germanium (Ge), Si_{Ge}–O_{i}, at the measured lattice, charge 0, atom: Ge with 1 O at 1.79 Å and 3 Ge at 2.42 Å, 1.8 Å from the defect by r2SCAN ΔSCF (remark: such values missed their lab check; one k-point can split like atoms by about 0.3 eV) => initial-state contribution to the Ge 2p core-level shift relative to the perfect crystal 0.10 eV, final-state contribution to the Ge 2p core-level shift relative to the perfect crystal 0.27 eV